With r2SCAN, we obtain for TlScS2 (space group R-3m, #166) a computed direct gap E_g,dir with spin-orbit coupling included of 1.89 eV.
With r²SCAN+rVV10, we obtain for CsRbCdI4 (space group P21/m) a computed direct gap E_g,dir with spin-orbit coupling included of 3.06 eV.
Calculations on NaSrBiSe3 (space group P21/m) with r²SCAN+rVV10 yield a computed direct gap E_g,dir with spin-orbit coupling included of 1.47 eV.
With r2SCAN, we obtain for K3TlP2O7 (space group C2221, #20) a computed direct gap E_g,dir with spin-orbit coupling included of 4.42 eV.